Calculated properties

[DD-PBE0 on HSE06 geometries] 4H-SiC (P6_3mc), Cd-for-Si substitution (CdSi), 4H polytype, charge +1, spin 3/2, on the hexagonal site of Si, about C3v symmetry (remark: such values missed their lab check; not corrected for spin contamination; values under 150 MHz may be the supercell's): spin-spin contribution to the zero-field splitting D = 81 MHz, magnitude of the zero-field splitting parameter E (spin-spin contribution only) = 0.00 MHz